Relaxed structures from a DFT study of a Ga vacancy near the interface of pseudomorphic Al0.25Ga0.75N on GaN(0001)

They can include metastable forms and reference structures, such as a clean host or a free molecule. Learned potentials proposed many of the starting structures, and made any amorphous part.

A periodic cell (Al20Ga139N160, charge -3), relaxed in r2SCAN:
319
Lattice="12.7344 0 0 0 11.0283 0 0 0 25.7721" pbc="T T T"
N 3.356 1.944 0.601
N 6.392 1.825 0.732
N 9.524 1.825 0.681
N 12.593 1.928 0.672
N 1.59 4.61 0.721
N 4.795 4.622 0.732
N 7.956 4.591 0.727
N 11.123 4.622 0.73
N 3.209 7.336 0.73
N 12.707 7.332 0.682
N 6.377 7.361 0.678
N 9.539 7.362 0.725
N 1.593 9.945 0.672
N 4.782 10.105 0.719
N 7.96 10.104 0.724
N 11.131 10.104 0.719
Ga 4.713 0.939 1.331
Ga 7.965 0.921 1.348
Ga 11.188 0.937 1.331
Ga 0.011 3.637 1.342
Ga 3.17 3.625 1.329
Ga 6.352 3.659 1.345
Ga 9.562 3.653 1.333
Ga 1.586 6.447 1.332
Ga 4.786 6.437 1.347
Ga 7.952 6.433 1.342
Ga 11.141 6.438 1.346
Ga 0.034 9.216 1.331
Ga 3.148 9.222 1.344
Ga 6.358 9.194 1.343
Ga 9.557 9.199 1.355
N 4.781 0.918 3.307
N 7.96 0.917 3.314
N 11.129 0.918 3.306
N 3.186 3.686 3.306
N 6.367 3.674 3.312
N 9.547 3.672 3.304
N 12.728 3.689 3.314
N 1.588 6.437 3.305
N 4.784 6.436 3.314
N 7.956 6.434 3.307
N 11.135 6.436 3.313
N 3.19 9.182 3.314
N 6.368 9.189 3.309
N 9.547 9.191 3.316
N 12.724 9.18 3.306
N 1.591 0.92 3.548
Ga 0.025 1.825 3.886
Ga 3.155 1.825 3.893
Ga 6.357 1.831 3.923
Ga 9.557 1.832 3.928
Ga 1.591 4.589 3.917
Ga 4.767 4.591 3.921
Ga 7.958 4.59 3.922
Ga 11.146 4.592 3.922
Ga 0 7.359 3.924
Ga 3.181 7.358 3.921
Ga 6.365 7.356 3.933
Ga 9.55 7.354 3.929
Ga 1.589 10.14 3.886
Ga 4.762 10.117 3.922
Ga 7.957 10.111 3.93
Ga 11.155 10.117 3.922
N 6.372 1.838 5.898
N 9.543 1.839 5.9
N 3.215 1.858 5.918
N 12.7 1.858 5.915
N 1.591 4.597 5.898
N 4.781 4.601 5.897
N 7.958 4.597 5.895
N 11.134 4.601 5.897
N 3.187 7.345 5.897
N 12.729 7.346 5.899
N 6.369 7.355 5.901
N 9.546 7.355 5.899
N 1.59 10.072 5.916
N 4.776 10.109 5.9
N 7.957 10.109 5.9
N 11.14 10.109 5.9
Ga 1.589 0.919 6.415
Ga 4.773 0.924 6.516
Ga 7.957 0.921 6.515
Ga 11.143 0.924 6.516
Ga 3.185 3.676 6.514
Ga 6.364 3.674 6.513
Ga 9.55 3.675 6.513
Ga 12.73 3.675 6.513
Ga 1.591 6.431 6.51
Ga 4.774 6.432 6.514
Ga 7.958 6.433 6.516
Ga 11.14 6.433 6.514
Ga 0.003 9.188 6.515
Ga 3.178 9.188 6.514
Ga 6.363 9.194 6.517
Ga 9.553 9.194 6.516
N 1.59 0.92 8.45
N 4.78 0.916 8.49
N 7.957 0.919 8.486
N 11.135 0.916 8.49
N 3.183 3.684 8.489
N 6.367 3.676 8.486
N 9.548 3.677 8.484
N 12.732 3.684 8.491
N 1.591 6.436 8.484
N 4.776 6.434 8.485
N 7.958 6.432 8.485
N 11.139 6.434 8.485
N 3.188 9.187 8.492
N 6.368 9.19 8.486
N 9.547 9.19 8.488
N 12.726 9.188 8.49
Ga 0.007 1.833 9.083
Ga 3.173 1.834 9.081
Ga 6.365 1.837 9.108
Ga 9.55 1.838 9.106
Ga 1.591 4.598 9.105
Ga 4.772 4.596 9.107
Ga 7.959 4.595 9.107
Ga 11.141 4.596 9.107
Ga 3.182 7.352 9.106
Ga 6.366 7.353 9.105
Ga 9.55 7.352 9.107
Ga 12.733 7.353 9.104
Ga 1.589 10.12 9.083
Ga 4.776 10.11 9.108
Ga 7.957 10.111 9.108
Ga 11.142 10.11 9.108
N -0.001 1.836 11.062
N 3.182 1.838 11.057
N 6.367 1.837 11.074
N 9.548 1.84 11.069
N 1.593 4.598 11.073
N 4.774 4.598 11.074
N 7.96 4.598 11.073
N 11.137 4.598 11.074
N 3.183 7.349 11.073
N 6.367 7.353 11.068
N 9.549 7.35 11.073
N 12.733 7.351 11.068
N 1.588 10.112 11.062
N 4.778 10.11 11.075
N 7.955 10.111 11.074
N 11.142 10.11 11.075
Ga 1.592 0.921 11.692
Ga 4.77 0.922 11.697
Ga 7.959 0.921 11.704
Ga 11.143 0.922 11.697
Ga -0.001 3.674 11.685
Ga 3.182 3.672 11.696
Ga 6.366 3.677 11.693
Ga 9.549 3.675 11.704
Ga 1.589 6.434 11.703
Ga 4.775 6.435 11.703
Ga 7.956 6.435 11.704
Ga 11.143 6.435 11.703
Ga 0.001 9.191 11.697
Ga 3.18 9.192 11.685
Ga 6.366 9.189 11.704
Ga 9.55 9.191 11.693
N 6.366 3.677 13.643
N 12.732 3.677 13.639
N 3.182 9.191 13.639
N 9.549 9.19 13.644
N 1.622 0.938 13.66
N 4.743 0.938 13.663
N 7.989 0.937 13.667
N 11.11 0.938 13.663
N 3.183 3.641 13.663
N 9.549 3.641 13.667
N 1.559 6.452 13.666
N 4.806 6.452 13.667
N 7.927 6.451 13.667
N 11.172 6.452 13.667
N -0.001 9.155 13.663
N 6.366 9.154 13.668
Ga -0.001 1.839 14.278
Al 3.182 1.839 14.265
Ga 6.365 1.839 14.282
Al 9.55 1.839 14.269
Ga 1.59 4.595 14.279
Ga 4.774 4.595 14.281
Ga 7.957 4.596 14.284
Ga 11.142 4.595 14.281
Al -0.001 7.354 14.268
Ga 3.182 7.354 14.28
Al 6.366 7.352 14.271
Ga 9.55 7.353 14.284
Ga 1.591 10.111 14.278
Ga 4.773 10.11 14.279
Ga 7.958 10.11 14.283
Ga 11.142 10.11 14.28
N 3.183 1.839 16.156
N 9.549 1.839 16.16
N 6.367 1.875 16.235
N 12.733 1.875 16.232
N 1.559 4.578 16.232
N 4.806 4.578 16.235
N 7.927 4.578 16.238
N 11.172 4.578 16.235
N 3.183 7.389 16.233
N 6.367 7.352 16.162
N 9.549 7.388 16.237
N 12.732 7.353 16.158
N 1.622 10.092 16.231
N 4.744 10.092 16.233
N 7.989 10.092 16.236
N 11.11 10.092 16.234
Ga 1.597 0.923 16.845
Ga 4.768 0.924 16.846
Ga 7.964 0.924 16.849
Ga 11.135 0.924 16.847
Ga 3.182 3.669 16.846
Al 6.366 3.677 16.844
Ga 9.55 3.669 16.85
Al 12.733 3.677 16.841
Ga 1.584 6.438 16.846
Ga 4.78 6.438 16.849
Ga 11.148 6.438 16.849
Ga -0.001 9.184 16.846
Al 3.182 9.191 16.84
Ga 6.366 9.183 16.849
Al 9.55 9.191 16.844
Ga 7.952 6.437 16.852
N 6.367 3.677 18.727
N 12.732 3.678 18.723
N 3.182 9.19 18.722
N 9.548 9.19 18.727
N 1.624 0.94 18.789
N 4.742 0.939 18.792
N 7.992 0.938 18.796
N 11.107 0.939 18.793
N 3.183 3.64 18.792
N 9.549 3.639 18.797
N 1.557 6.455 18.791
N 4.808 6.454 18.796
N 7.925 6.452 18.801
N 11.174 6.453 18.797
N 6.367 9.151 18.796
N 12.733 9.152 18.792
Ga 0 1.846 19.417
Al 3.181 1.839 19.411
Ga 6.366 1.846 19.419
Al 9.55 1.838 19.416
Ga 1.583 4.594 19.415
Ga 4.781 4.592 19.419
Ga 7.951 4.59 19.424
Ga 11.148 4.592 19.42
Al 0 7.354 19.414
Ga 3.182 7.361 19.418
Al 6.366 7.352 19.418
Ga 9.551 7.36 19.422
Ga 1.597 10.108 19.416
Ga 4.767 10.105 19.414
Ga 7.964 10.106 19.42
Ga 11.135 10.106 19.416
N 3.183 1.84 21.282
N 9.549 1.84 21.291
N -0.001 7.352 21.289
N 6.367 7.352 21.296
N 6.368 1.878 21.359
N 12.733 1.879 21.353
N 1.556 4.582 21.352
N 4.81 4.578 21.36
N 7.925 4.575 21.369
N 11.173 4.577 21.361
N 3.183 7.39 21.359
N 9.55 7.39 21.366
N 1.624 10.091 21.352
N 4.743 10.088 21.351
N 7.991 10.091 21.364
N 11.106 10.089 21.353
Ga 1.598 0.924 22
Ga 4.764 0.922 21.983
Ga 7.966 0.926 21.993
Ga 11.139 0.923 21.991
Al 0.002 3.676 21.986
Ga 3.178 3.669 21.984
Al 6.362 3.674 21.992
Ga 9.554 3.665 21.995
Ga 1.583 6.44 21.994
Ga 4.778 6.437 21.995
Ga 7.95 6.437 21.992
Ga 11.154 6.438 21.994
Ga 0 9.186 21.991
Al 3.181 9.194 21.985
Ga 6.363 9.184 21.99
Al 9.552 9.193 21.988
N 3.194 9.192 23.85
N 1.63 0.944 23.915
N 4.746 0.93 23.906
N 7.992 0.94 23.932
N 11.103 0.932 23.913
N 9.553 3.633 23.936
N 0.005 3.689 23.851
N 3.176 3.651 23.907
N 6.362 3.672 23.873
N 7.923 6.449 23.936
N 1.556 6.466 23.933
N 4.81 6.454 23.933
N 11.177 6.454 23.933
N 6.37 9.148 23.931
N 9.546 9.188 23.868
N 12.723 9.153 23.913
Ga 4.76 10.112 24.55
Ga 7.963 10.109 24.55
Ga 11.147 10.113 24.549
Ga 0.02 1.839 24.608
Al 3.179 1.84 24.593
Ga 6.349 1.834 24.567
Al 9.563 1.829 24.568
Ga 1.585 4.593 24.553
Ga 4.763 4.584 24.566
Ga 7.953 4.582 24.554
Ga 11.163 4.584 24.565
Al 0.001 7.369 24.568
Ga 3.181 7.378 24.564
Al 6.364 7.351 24.557
Ga 9.554 7.357 24.551
Ga 1.598 10.13 24.607

A periodic cell (Al20Ga139N160, charge -2, net moment 1 μB), relaxed in r2SCAN:
319
Lattice="12.7344 0 0 0 11.0283 0 0 0 25.7721" pbc="T T T"
N 3.338 1.921 0.599
N 1.59 9.888 0.638
N 6.391 1.835 0.725
N 9.526 1.833 0.674
N 12.605 1.903 0.664
N 1.59 4.607 0.714
N 4.782 4.625 0.725
N 7.956 4.597 0.72
N 11.138 4.618 0.723
N 3.188 7.363 0.722
N 6.371 7.364 0.674
N 9.543 7.363 0.72
N 12.725 7.357 0.675
N 4.785 10.114 0.715
N 7.959 10.111 0.717
N 11.125 10.11 0.714
Ga 7.964 0.929 1.347
Ga 11.171 0.944 1.334
Ga 4.726 0.951 1.334
Ga 0.018 3.625 1.342
Ga 3.167 3.616 1.328
Ga 6.353 3.67 1.343
Ga 9.561 3.662 1.331
Ga 1.585 6.435 1.34
Ga 4.783 6.441 1.345
Ga 7.951 6.436 1.34
Ga 11.142 6.437 1.344
Ga 6.367 9.196 1.343
Ga 3.212 9.211 1.378
Ga 9.546 9.199 1.355
Ga 12.7 9.2 1.366
N 4.781 0.918 3.303
N 7.959 0.919 3.309
N 11.128 0.918 3.302
N 3.183 3.679 3.3
N 6.366 3.677 3.305
N 9.548 3.674 3.297
N 12.731 3.68 3.307
N 1.588 6.435 3.302
N 4.778 6.437 3.305
N 7.955 6.435 3.301
N 11.138 6.436 3.304
N 3.189 9.184 3.318
N 6.366 9.19 3.304
N 9.547 9.191 3.311
N 12.724 9.181 3.31
N 1.59 0.901 3.474
Ga 0.032 1.813 3.886
Ga 3.147 1.815 3.89
Ga 6.358 1.835 3.925
Ga 9.556 1.836 3.929
Ga 1.591 4.583 3.92
Ga 4.764 4.588 3.921
Ga 7.957 4.592 3.923
Ga 11.148 4.588 3.921
Ga -0.001 7.352 3.935
Ga 3.18 7.352 3.931
Ga 6.364 7.355 3.934
Ga 9.55 7.353 3.93
Ga 1.588 10.139 3.919
Ga 4.77 10.122 3.933
Ga 7.956 10.113 3.932
Ga 11.145 10.121 3.933
N 3.204 1.85 5.907
N 6.37 1.838 5.894
N 9.544 1.838 5.896
N 12.71 1.849 5.905
N 1.59 4.596 5.893
N 4.778 4.599 5.891
N 7.957 4.596 5.89
N 11.136 4.598 5.891
N 3.185 7.346 5.896
N 12.729 7.346 5.898
N 6.367 7.354 5.896
N 9.547 7.353 5.894
N 1.589 10.076 5.919
N 4.775 10.108 5.899
N 7.957 10.109 5.896
N 11.139 10.108 5.899
Ga 1.589 0.919 6.452
Ga 4.77 0.925 6.517
Ga 7.956 0.921 6.518
Ga 11.144 0.924 6.517
Ga 3.183 3.672 6.513
Ga 6.364 3.675 6.514
Ga 9.55 3.675 6.514
Ga 12.73 3.671 6.513
Ga 1.59 6.428 6.516
Ga 4.774 6.43 6.517
Ga 7.957 6.432 6.518
Ga 11.139 6.43 6.517
Ga -0.001 9.186 6.524
Ga 3.18 9.186 6.524
Ga 6.363 9.193 6.52
Ga 9.55 9.192 6.52
N 1.589 0.918 8.459
N 4.778 0.917 8.486
N 7.957 0.919 8.483
N 11.136 0.917 8.486
N 3.182 3.682 8.484
N 6.366 3.676 8.483
N 9.548 3.677 8.481
N 12.731 3.681 8.486
N 1.59 6.435 8.482
N 4.775 6.433 8.482
N 7.957 6.432 8.481
N 11.138 6.433 8.482
N 3.187 9.187 8.492
N 6.367 9.19 8.484
N 9.546 9.189 8.486
N 12.726 9.187 8.49
Ga 0.004 1.834 9.092
Ga 3.175 1.835 9.09
Ga 6.364 1.837 9.109
Ga 9.549 1.838 9.107
Ga 1.591 4.596 9.107
Ga 4.771 4.595 9.108
Ga 7.958 4.595 9.108
Ga 11.14 4.595 9.108
Ga 3.182 7.35 9.11
Ga 6.365 7.352 9.107
Ga 9.549 7.351 9.11
Ga 12.732 7.352 9.108
Ga 1.589 10.117 9.094
Ga 4.775 10.111 9.111
Ga 7.956 10.111 9.11
Ga 11.14 10.111 9.111
N 3.181 1.839 11.059
N 6.366 1.837 11.072
N 9.548 1.84 11.067
N 12.732 1.836 11.064
N 1.592 4.598 11.072
N 4.772 4.598 11.072
N 7.959 4.598 11.071
N 11.137 4.598 11.072
N 3.182 7.349 11.073
N 6.366 7.353 11.067
N 9.548 7.35 11.072
N 12.732 7.351 11.068
N 1.587 10.112 11.065
N 4.777 10.111 11.074
N 7.955 10.111 11.073
N 11.141 10.111 11.074
Ga 1.591 0.921 11.696
Ga 4.77 0.922 11.7
Ga 7.958 0.921 11.704
Ga 11.141 0.922 11.7
Ga 3.181 3.673 11.699
Ga 6.365 3.677 11.693
Ga 9.548 3.675 11.704
Ga 12.732 3.675 11.688
Ga 1.588 6.434 11.704
Ga 4.775 6.434 11.704
Ga 7.955 6.435 11.705
Ga 11.142 6.434 11.704
Ga -0.001 9.19 11.7
Ga 3.18 9.192 11.689
Ga 6.365 9.189 11.705
Ga 9.549 9.191 11.694
N 6.365 3.678 13.643
N 12.731 3.677 13.64
N 3.181 9.192 13.64
N 9.548 9.191 13.644
N 1.621 0.939 13.662
N 4.742 0.939 13.664
N 7.988 0.938 13.667
N 11.109 0.939 13.665
N 3.182 3.642 13.664
N 9.548 3.642 13.667
N 1.558 6.453 13.667
N 4.805 6.453 13.667
N 7.926 6.452 13.667
N 11.171 6.453 13.667
N 6.365 9.155 13.668
N 12.732 9.156 13.664
Al 3.181 1.84 14.266
Ga 6.365 1.84 14.281
Al 9.549 1.84 14.268
Ga 12.733 1.84 14.278
Ga 1.589 4.596 14.279
Ga 4.773 4.596 14.281
Ga 7.957 4.596 14.283
Ga 11.141 4.596 14.281
Ga 3.182 7.354 14.28
Al 6.365 7.353 14.27
Ga 9.548 7.354 14.283
Al 12.732 7.354 14.268
Ga 1.59 10.111 14.278
Ga 4.772 10.111 14.28
Ga 7.957 10.111 14.283
Ga 11.14 10.111 14.28
N 3.182 1.84 16.158
N 9.548 1.841 16.16
N 6.365 1.877 16.236
N 12.732 1.876 16.233
N 1.558 4.579 16.234
N 4.805 4.58 16.235
N 7.926 4.58 16.237
N 11.171 4.58 16.236
N 3.182 7.39 16.235
N 6.366 7.354 16.162
N 9.548 7.39 16.238
N 12.732 7.354 16.16
N 1.621 10.093 16.234
N 4.742 10.093 16.235
N 7.988 10.094 16.237
N 11.109 10.093 16.235
Ga 1.596 0.925 16.842
Ga 4.767 0.925 16.843
Ga 7.963 0.925 16.846
Ga 11.134 0.925 16.844
Ga 3.181 3.671 16.843
Al 6.365 3.679 16.841
Ga 9.548 3.671 16.846
Al 12.732 3.678 16.838
Ga 1.583 6.439 16.843
Ga 4.779 6.439 16.846
Ga 7.95 6.438 16.849
Ga 11.147 6.439 16.846
Al 3.181 9.192 16.839
Ga 6.365 9.185 16.846
Al 9.548 9.192 16.841
Ga 12.732 9.185 16.844
N 6.366 3.68 18.727
N 12.731 3.68 18.723
N 3.181 9.192 18.725
N 9.547 9.191 18.727
N 1.623 0.941 18.791
N 4.741 0.941 18.793
N 7.99 0.94 18.796
N 11.106 0.941 18.794
N 3.182 3.642 18.793
N 9.548 3.641 18.797
N 1.556 6.457 18.794
N 4.807 6.456 18.797
N 7.924 6.454 18.801
N 11.173 6.456 18.797
N 6.366 9.153 18.797
N 12.732 9.154 18.795
Al 3.182 1.842 19.405
Ga 6.366 1.848 19.412
Al 9.548 1.841 19.41
Ga 12.732 1.849 19.409
Ga 1.583 4.596 19.408
Ga 4.78 4.595 19.413
Ga 7.95 4.593 19.417
Ga 11.146 4.594 19.413
Ga 3.181 7.362 19.412
Al 6.365 7.354 19.413
Ga 9.549 7.362 19.416
Al 12.732 7.355 19.409
Ga 1.596 10.11 19.41
Ga 4.767 10.108 19.408
Ga 7.963 10.109 19.414
Ga 11.133 10.108 19.41
N 3.183 1.843 21.281
N 9.547 1.843 21.289
N 6.365 7.355 21.295
N 12.732 7.354 21.29
N 6.367 1.881 21.357
N 12.731 1.882 21.351
N 1.555 4.583 21.351
N 4.809 4.581 21.358
N 7.924 4.578 21.367
N 11.171 4.58 21.36
N 3.182 7.393 21.36
N 9.548 7.393 21.365
N 1.623 10.095 21.355
N 4.742 10.09 21.352
N 7.99 10.094 21.363
N 11.105 10.091 21.354
Ga 1.597 0.934 21.979
Ga 4.765 0.926 21.974
Ga 7.964 0.929 21.984
Ga 11.135 0.926 21.98
Al -0.001 3.68 21.977
Ga 3.179 3.673 21.975
Al 6.362 3.677 21.984
Ga 9.551 3.669 21.986
Ga 1.582 6.44 21.983
Ga 4.779 6.439 21.985
Ga 7.949 6.439 21.984
Ga 11.149 6.439 21.985
Al 3.182 9.195 21.973
Ga 6.363 9.187 21.981
Al 9.549 9.194 21.98
Ga 12.73 9.187 21.974
N 0.003 3.69 23.847
N 4.745 0.933 23.902
N 7.991 0.944 23.927
N 11.1 0.934 23.908
N 1.627 0.952 23.91
N 9.552 3.638 23.932
N 3.176 3.652 23.904
N 6.361 3.677 23.869
N 1.555 6.466 23.93
N 4.807 6.458 23.931
N 7.922 6.453 23.932
N 11.177 6.459 23.931
N 3.185 9.198 23.853
N 6.366 9.151 23.928
N 9.546 9.191 23.865
N 12.729 9.159 23.915
Ga 1.585 4.592 24.544
Ga 7.952 4.588 24.546
Ga 3.18 7.371 24.545
Ga 9.551 7.359 24.544
Ga 1.595 10.146 24.516
Ga 4.766 10.119 24.54
Ga 7.961 10.114 24.541
Ga 11.138 10.119 24.539
Ga 0.005 1.847 24.589
Al 3.186 1.846 24.581
Ga 6.352 1.84 24.557
Al 9.558 1.835 24.558
Ga 4.763 4.587 24.557
Ga 11.16 4.588 24.554
Al 0 7.366 24.552
Al 6.363 7.355 24.551

A periodic cell (Al20Ga139N160, charge -2, net moment 1 μB), relaxed in r2SCAN:
319
Lattice="12.7344 0 0 0 11.0283 0 0 0 25.7721" pbc="T T T"
N 3.338 1.945 0.6
N 12.544 1.95 0.643
N 6.395 1.829 0.726
N 9.554 1.826 0.677
N 1.601 4.609 0.718
N 4.8 4.628 0.726
N 7.964 4.589 0.723
N 11.143 4.589 0.724
N 3.204 7.35 0.726
N 9.547 7.347 0.72
N 12.711 7.325 0.677
N 6.379 7.363 0.674
N 1.576 9.967 0.666
N 4.778 10.11 0.715
N 7.964 10.102 0.721
N 11.131 10.093 0.717
Ga 4.711 0.94 1.332
Ga 7.964 0.916 1.348
Ga 3.189 3.635 1.334
Ga 6.357 3.664 1.346
Ga 9.557 3.657 1.343
Ga 4.786 6.446 1.347
Ga 7.95 6.432 1.343
Ga 11.148 6.431 1.348
Ga 1.595 6.453 1.335
Ga 0.031 9.2 1.336
Ga 3.143 9.237 1.344
Ga 6.355 9.196 1.343
Ga 11.141 0.884 1.367
Ga 0.035 3.696 1.377
Ga 9.551 9.183 1.357
N 4.775 0.922 3.302
N 7.96 0.919 3.308
N 11.13 0.917 3.312
N 3.187 3.688 3.304
N 6.367 3.676 3.308
N 9.549 3.671 3.304
N 12.731 3.687 3.318
N 1.589 6.437 3.302
N 4.781 6.44 3.309
N 7.955 6.434 3.303
N 11.137 6.431 3.308
N 3.183 9.19 3.309
N 6.365 9.191 3.304
N 9.547 9.189 3.313
N 12.723 9.179 3.304
N 1.576 0.93 3.475
Ga 0.025 1.824 3.92
Ga 3.144 1.824 3.891
Ga 6.354 1.833 3.924
Ga 9.55 1.834 3.939
Ga 1.6 4.594 3.93
Ga 4.769 4.595 3.926
Ga 7.956 4.592 3.928
Ga 11.143 4.594 3.935
Ga 0.001 7.357 3.931
Ga 3.181 7.364 3.923
Ga 6.364 7.357 3.935
Ga 9.549 7.351 3.933
Ga 4.761 10.119 3.923
Ga 7.954 10.11 3.933
Ga 11.152 10.107 3.935
Ga 1.585 10.152 3.888
N 6.369 1.839 5.894
N 9.543 1.839 5.901
N 3.203 1.853 5.909
N 12.703 1.856 5.92
N 1.59 4.598 5.899
N 4.779 4.601 5.895
N 7.958 4.597 5.894
N 11.135 4.6 5.898
N 3.184 7.349 5.894
N 12.729 7.348 5.898
N 6.368 7.356 5.898
N 9.547 7.354 5.897
N 1.588 10.085 5.907
N 4.774 10.11 5.895
N 7.957 10.11 5.897
N 11.138 10.11 5.901
Ga 1.589 0.92 6.453
Ga 4.769 0.925 6.516
Ga 7.953 0.921 6.52
Ga 11.14 0.923 6.526
Ga 3.185 3.674 6.517
Ga 6.363 3.675 6.517
Ga 9.548 3.676 6.521
Ga 12.73 3.678 6.525
Ga 1.591 6.434 6.517
Ga 4.773 6.434 6.517
Ga 7.956 6.434 6.521
Ga 11.14 6.435 6.521
Ga 0.004 9.19 6.519
Ga 3.176 9.192 6.515
Ga 6.361 9.195 6.519
Ga 9.549 9.193 6.522
N 1.589 0.921 8.461
N 4.777 0.918 8.486
N 7.956 0.92 8.485
N 11.135 0.917 8.492
N 3.182 3.683 8.487
N 6.366 3.677 8.485
N 9.548 3.677 8.485
N 12.731 3.684 8.494
N 1.59 6.437 8.484
N 4.775 6.435 8.483
N 7.957 6.433 8.484
N 11.138 6.434 8.486
N 3.186 9.189 8.489
N 6.366 9.191 8.484
N 9.546 9.19 8.488
N 12.727 9.189 8.488
Ga 0.004 1.835 9.096
Ga 3.175 1.836 9.091
Ga 6.363 1.837 9.111
Ga 9.548 1.838 9.111
Ga 1.592 4.599 9.111
Ga 4.772 4.597 9.11
Ga 7.957 4.596 9.111
Ga 11.139 4.597 9.114
Ga 3.182 7.354 9.11
Ga 6.365 7.354 9.108
Ga 9.548 7.352 9.112
Ga 12.733 7.354 9.109
Ga 1.589 10.118 9.094
Ga 4.774 10.111 9.109
Ga 7.955 10.111 9.112
Ga 11.141 10.11 9.113
N 3.182 1.839 11.06
N 6.366 1.837 11.074
N 9.548 1.84 11.071
N 12.733 1.836 11.067
N 1.593 4.598 11.075
N 4.773 4.598 11.073
N 7.96 4.598 11.074
N 11.137 4.598 11.076
N 3.182 7.35 11.074
N 6.366 7.353 11.068
N 9.549 7.35 11.075
N 12.732 7.352 11.069
N 1.588 10.112 11.066
N 4.777 10.111 11.074
N 7.955 10.112 11.075
N 11.142 10.111 11.076
Ga 1.592 0.921 11.698
Ga 4.77 0.922 11.701
Ga 7.958 0.921 11.707
Ga 11.141 0.922 11.703
Ga 3.182 3.673 11.701
Ga 6.365 3.677 11.695
Ga 9.549 3.676 11.707
Ga 12.733 3.675 11.691
Ga 1.589 6.435 11.706
Ga 4.775 6.435 11.705
Ga 7.955 6.435 11.707
Ga 11.143 6.435 11.707
Ga 0 9.19 11.702
Ga 3.18 9.192 11.69
Ga 6.365 9.19 11.706
Ga 9.549 9.191 11.696
N 6.366 3.677 13.645
N 12.732 3.677 13.642
N 3.182 9.191 13.641
N 9.549 9.19 13.646
N 1.622 0.938 13.664
N 4.743 0.938 13.666
N 7.989 0.937 13.669
N 11.11 0.938 13.667
N 3.183 3.641 13.666
N 9.549 3.641 13.67
N 1.559 6.452 13.668
N 4.806 6.452 13.668
N 7.926 6.451 13.669
N 11.172 6.452 13.669
N 6.366 9.154 13.669
N 12.733 9.155 13.666
Ga -0.001 1.839 14.281
Al 3.182 1.839 14.268
Ga 6.365 1.839 14.283
Al 9.55 1.839 14.271
Ga 1.59 4.595 14.281
Ga 4.774 4.596 14.283
Ga 7.957 4.596 14.285
Ga 11.142 4.595 14.284
Al -0.001 7.353 14.27
Ga 3.183 7.354 14.282
Al 6.366 7.353 14.272
Ga 9.549 7.353 14.285
Ga 1.591 10.111 14.28
Ga 4.773 10.11 14.281
Ga 7.958 10.11 14.284
Ga 11.141 10.11 14.282
N 3.183 1.839 16.16
N 9.55 1.839 16.163
N -0.001 1.875 16.236
N 6.367 1.875 16.238
N 1.56 4.577 16.236
N 4.806 4.578 16.237
N 7.927 4.578 16.24
N 11.172 4.578 16.239
N 3.183 7.388 16.236
N 6.367 7.352 16.164
N 9.549 7.388 16.24
N 12.733 7.353 16.162
N 1.622 10.092 16.235
N 4.744 10.091 16.236
N 7.989 10.092 16.239
N 11.11 10.092 16.238
Ga 1.597 0.923 16.844
Ga 4.769 0.923 16.845
Ga 7.965 0.923 16.848
Ga 11.136 0.923 16.847
Al -0.001 3.676 16.841
Ga 3.183 3.67 16.845
Al 6.366 3.677 16.843
Ga 9.55 3.669 16.849
Ga 1.585 6.438 16.845
Ga 4.781 6.437 16.847
Ga 11.148 6.437 16.848
Ga -0.001 9.183 16.846
Al 3.183 9.19 16.84
Ga 6.367 9.183 16.848
Al 9.55 9.19 16.843
Ga 7.952 6.437 16.851
N 6.368 3.677 18.729
N 12.733 3.677 18.727
N 3.183 9.19 18.724
N 9.549 9.189 18.73
N 1.625 0.939 18.793
N 4.743 0.939 18.794
N 7.992 0.938 18.799
N 11.109 0.939 18.797
N 3.184 3.64 18.795
N 9.55 3.638 18.801
N 1.558 6.454 18.794
N 4.809 6.453 18.798
N 7.925 6.451 18.803
N 11.175 6.452 18.799
N -0.001 9.152 18.795
N 6.368 9.151 18.798
Ga 0.001 1.845 19.413
Al 3.184 1.839 19.407
Ga 6.367 1.846 19.414
Al 9.55 1.838 19.412
Ga 1.585 4.594 19.411
Ga 4.782 4.593 19.414
Ga 7.952 4.59 19.419
Ga 11.148 4.591 19.415
Al 0 7.352 19.411
Ga 3.183 7.359 19.413
Al 6.366 7.352 19.414
Ga 9.551 7.359 19.417
Ga 1.598 10.106 19.411
Ga 4.769 10.105 19.41
Ga 7.964 10.106 19.416
Ga 11.136 10.105 19.412
N 3.186 1.839 21.283
N 9.55 1.838 21.294
N 0 7.35 21.29
N 6.368 7.352 21.296
N 0.001 1.876 21.358
N 6.37 1.878 21.36
N 1.557 4.58 21.354
N 4.812 4.578 21.36
N 7.926 4.574 21.369
N 11.174 4.576 21.364
N 3.184 7.389 21.359
N 9.551 7.389 21.367
N 1.625 10.089 21.353
N 4.744 10.088 21.352
N 7.992 10.09 21.365
N 11.106 10.089 21.356
Ga 1.605 0.92 21.982
Ga 4.768 0.921 21.977
Ga 7.965 0.924 21.986
Ga 11.137 0.92 21.977
Al 0.004 3.677 21.975
Ga 3.182 3.67 21.976
Al 6.364 3.674 21.986
Ga 9.553 3.666 21.986
Ga 1.586 6.439 21.986
Ga 4.78 6.437 21.988
Ga 7.951 6.436 21.985
Ga 11.153 6.437 21.985
Ga 0.001 9.183 21.982
Al 3.184 9.191 21.978
Ga 6.364 9.183 21.984
Al 9.551 9.19 21.982
N 3.192 9.192 23.849
N 1.637 0.939 23.914
N 4.748 0.931 23.905
N 7.997 0.939 23.932
N 11.111 0.933 23.917
N 9.555 3.631 23.935
N 0.006 3.68 23.855
N 3.18 3.651 23.905
N 6.365 3.672 23.87
N 7.924 6.448 23.933
N 11.178 6.449 23.931
N 1.558 6.461 23.931
N 4.811 6.455 23.931
N 6.37 9.149 23.93
N 12.723 9.149 23.911
N 9.548 9.187 23.867
Ga 0.032 1.828 24.521
Ga 1.595 4.595 24.544
Ga 7.952 4.584 24.547
Ga 11.158 4.586 24.548
Ga 9.553 7.353 24.543
Ga 4.762 10.112 24.544
Ga 7.962 10.106 24.544
Ga 11.147 10.103 24.541
Al 3.19 1.845 24.581
Ga 6.353 1.835 24.558
Al 9.56 1.83 24.554
Ga 4.769 4.588 24.558
Al 0.003 7.362 24.56
Ga 3.184 7.375 24.556
Al 6.365 7.352 24.553
Ga 1.599 10.114 24.591
